Simulation summary

crystal & space group & functional & result \\
\hline
IrSnS$_{3}$ & P2$_{1}$/m & r2SCAN+rVV10 & distance between the nearest iridium and sulfur atoms 2.38 Å; distance between the nearest tin and sulfur atoms 2.52 Å \\
PuPaBr$_{6}$ & C2/m & r2SCAN+rVV10 & distance between the nearest protactinium and bromine atoms 2.84 Å; distance between the nearest plutonium and bromine atoms 2.93 Å \\
Tc$_{2}$CuO$_{8}$ & P$\bar{1}$ & r2SCAN+rVV10 & distance between the nearest technetium and oxygen atoms 1.69 Å; distance between the nearest copper and oxygen atoms 1.91 Å \\
AmMnS$_{3}$ & Pnma & r2SCAN meta-GGA & distance between the nearest manganese and sulfur atoms 2.35 Å; distance between the nearest americium and sulfur atoms 2.93 Å \\
NiMo$_{4}$V$_{5}$ & P4/mmm & r2SCAN meta-GGA & distance between the nearest vanadium and nickel atoms 2.57 Å; distance between the nearest vanadium and molybdenum atoms 2.61 Å \\
C$_{4}$H$_{8}$Br$_{4}$O$_{2}$Sn & Pbcn & r2SCAN+rVV10 & distance between the nearest hydrogen and carbon atoms 1.09 Å; distance between the nearest carbon and oxygen atoms 1.45 Å; distance between the nearest tin and oxygen atoms 2.31 Å; distance between the nearest tin and bromine atoms 2.53 Å \\
CH$_{3}$NH$_{3}$SnBr$_{3}$ & Pm & r2SCAN+rVV10 & distance between the nearest nitrogen and hydrogen atoms 1.03 Å; distance between the nearest hydrogen and carbon atoms 1.09 Å; distance between the nearest hydrogen and bromine atoms 2.59 Å; distance between the nearest tin and bromine atoms 2.76 Å \\
Au$_{8}$Pd$_{4}$Ba & I4/mmm & r2SCAN meta-GGA & distance between the nearest palladium and gold atoms 2.73 Å; distance between the nearest barium and gold atoms 3.23 Å \\
ZrCe$_{2}$Se$_{5}$ & Pnma & r2SCAN meta-GGA & distance between the nearest zirconium and selenium atoms 2.68 Å; distance between the nearest cerium and selenium atoms 3.04 Å \\
InSr$_{2}$ & Cmcm & r2SCAN meta-GGA & distance between the nearest strontium and indium atoms 3.41 Å \\
La8Rh5Ir & I-4 & r2SCAN meta-GGA & distance between the nearest lanthanum and iridium atoms 2.84 Å; distance between the nearest lanthanum and rhodium atoms 2.84 Å \\
BaAu2Ga2 & P4/nmm & r2SCAN meta-GGA & distance between the nearest gold and gallium atoms 2.65 Å; distance between the nearest barium and gallium atoms 3.49 Å \\